First-principles data

GGA-PBEsol predicts that a neutral tin-on-carbon antisite defect (next to 4 Si) in SnSi₄C₅ [I4̄, no. 82] (40-atom cell, from the pure elements) has a formation energy of 6.08 eV.
PET-MAD-S 1.6 (machine-learned potential) predicts that a neutral S vacancy (next to 3 Sn) in WSn3S8 [R-3m] (24-atom cell, from the pure elements) has a formation energy of 0.47 eV.
r²SCAN gives the neutral silicon vacancy in CaSrSi [Pnma, no. 62] (24-atom cell, from the pure elements) a formation energy of 3.04 eV.
r²SCAN predicts that the neutral zirconium vacancy (site 2 of 2) in HfZr₂SiO₈ [Cmm2, no. 35] (24-atom cell, from the pure elements) (remark: doubtful: it includes the strain energy of another functional's geometry) has a formation energy of 15.71 eV.
GGA-PBEsol predicts that the neutral tin vacancy (site 1 of 2) in Sn₃GeO₈ [Cmmm, no. 65] (48-atom cell, from the pure elements) has a formation energy of 12.05 eV.
GGA-PBEsol gives the neutral sodium vacancy in sodium indate (NaInO₂) [R3̄m, no. 166] (28-atom cell, from the pure elements) a formation energy of 4.17 eV.
PET-OMat-S (machine-learned potential) predicts that the neutral phosphorus vacancy (next to 4 Al) in Al₄GaP₅ [I4̄, no. 82] (30-atom cell, from the pure elements) has a formation energy of 3.82 eV.
PET-OMAD-S (machine-learned potential) predicts that a neutral silicon-on-ruthenium antisite defect in Ru₂HfSrSi₂ [P4mm, no. 99] (24-atom cell, from the pure elements) has a formation energy of 1.33 eV.
r²SCAN predicts that a neutral N interstitial in HfB2 [P-3m1] (54-atom cell, B-rich) has a formation energy of 3.95 eV.
r²SCAN predicts that a neutral oxygen interstitial in tantalum nitride (TaN) [P3̄m1, no. 164] (36-atom cell, N-rich) has a formation energy of 1.14 eV.
GGA-PBEsol predicts that the neutral oxygen self-interstitial in LiBSiO₄ [I4̄, no. 82] (35-atom cell, from the pure elements) has a formation energy of 2.09 eV.
r²SCAN predicts that the neutral indium vacancy in InScO₃ [R3̄, no. 148] (40-atom cell, from the pure elements) has a formation energy of 9.07 eV.